Simulation summary

Task: estimate the HSE06 hybrid DFT result for a (110) film of HfPtNiIn (about 9 Å thick, with Ga for the outermost In).
Answer: work function 4.18 eV

Q: What does r2SCAN+D3(BJ) give for a (100) slab of Sc<sub>5</sub>SiS<sub>5</sub> in C2/m, no. 12 (11.0-Å-thick slab)?
A: The work function is 3.71 eV.